GGA-PBEsol gives a (112̄0)-oriented surface of rhombohedral Hf₂GaC in R3̄m, rhombohedral (film thickness 6.5 Å) a work function of 3.36 eV.
OFR2 predicts that a (110)-oriented surface of monoclinic AgInSn₃ in C2/m, monoclinic (film thickness 12.7 Å) has a theoretical band gap of 0.00 eV.
r²SCAN gives a neutral Pd-site vacancy (12-fold site) in tetragonal Pd₃Ge in I4/mcm, tetragonal (calculated in a cell of 32 atoms) a mean outward shift of the defect site's first shell of neighbours of -0.026 Å and a largest shift of a host atom of 0.057 Å.
HISS predicts that hexagonal Nb₄BC₇ in P6̄m2, hexagonal has a density of states within about 0.4 eV of the Fermi level of 0.243 states/eV per atom.